Simulation summary

As1 Ge1 Se1, two-dimensional crystal, +1% in-plane uniaxial strain perpendicular to the shortest lattice vector | SevenNet-l3i5 (machine-learned potential) | lowest Γ-point phonon frequency excluding acoustic modes (imaginary reported as negative) 20.57 cm-1
SiGe (Amm2) | GGA-PBE | longest Si bond length in the first coordination shell 2.442 angstrom
HfZr3O8 (I-42m), at 6 GPa | GGA-PBE (remark: doubtful) | hole eff. mass (directional harmonic avg.) 1.160 m₀
Ga2 N5 Sc2 Y1 (Imm2, no. 44), +1.6% axial strain along [001] at fixed cross-section | LDA | average electron effective mass 0.30 m₀
Cu1 O2 Sn1 (P4mm, no. 99), same cell size and shape as SnCdO<sub>2</sub> | PBE+D3(BJ) | avg. Fermi velocity v<sub>F</sub> 2.683 10⁵ m/s
Cu7 Mn1 Sb4 (Amm2, no. 38), -2% strain applied along the [001] axis | GGA-PBE | magnetic moment 0.27 μB per atom
Al4O4TeSe (Cmmm) | SevenNet-l3i5 (machine-learned potential) | lowest Γ-point phonon frequency excluding acoustic modes (imaginary reported as negative) -174.4 cm-1
LaVO3 (Pm-3m), at 2 GPa | GGA-PBE (remark: doubtful) | spin polarization ratio near the Fermi energy 86.08 %